With r²SCAN, we obtain for Mg₂AlTi₉N₁₂ [No. 160] a compression modulus of 255 GPa.

Calculations on a (10-12)-oriented surface of BaLaY₃Si₃O₁₃ [No. 173] with r²SCAN yield a surface energy σ of 0.93 J/m².

With linear response in r2SCAN, we obtain for Tm₄S₃ [No. 166] a λ_ep (r2SCAN) of 0.39.

Calculations on the (103) surface of Li2Ti3Pt2AuIn3 [I-4m2] with r²SCAN (remark: may be polar) yield a surface energy σ of 1.49 J/m².